Task: estimate the mTASK result for Cd3SnS2Se2 (space group Cmmm) (on the lattice of Pb3SnS2Se2).
Answer: calculated band gap 0.00 eV

Q: What does AM05 give for ordered Mg0.5Zn1.5SiS4 (space group #166)?
A: The calculated band gap is 0.54 eV.

Q: What does rev-vdW-DF2 give for Ca4BiTeSBr (space group I-4m2)?
A: The calculated band gap is 1.24 eV.

Q: What does HSE06 hybrid DFT give for Ni2CuAl3 (space group #10)?
A: The calculated band gap is 0.00 eV.

Task: estimate the DFT-LDA result for ZrTi2Se6 (space group #164).
Answer: calculated band gap 0.00 eV

Q: What does LDA (VWN) give for LaYCu2O6 (space group #155)?
A: The calculated band gap is 0.00 eV.

Q: What does HISS give for ordered Cd0.25Zn0.5Hg0.25S0.25Te0.75 (space group #38)?
A: The calculated band gap is 1.27 eV.

Task: estimate the HSE06 hybrid DFT result for SrRh3Sn2 (space group #183).
Answer: calculated band gap 0.00 eV